## amorphous InGaZnO4 (cooled at 3 K/ps), Ga atom (bonded to 4 O; 3.28 Å from the defect) at interstitial H (charge -1; as H on metal; nearest metals Ga at 1.6 Å, Zn at 2.0 Å, Zn at 2.4 Å, Ga at 3.1 Å and Zn at 3.1 Å)
r2SCAN results
remark: such values missed their lab check; a learned potential made the glass; usually not the lowest form at this charge; the sign means little, as η is near 1
quadrupole coupling C_Q of ⁷¹Ga: -24.2 MHz
field-gradient asymmetry η: 0.95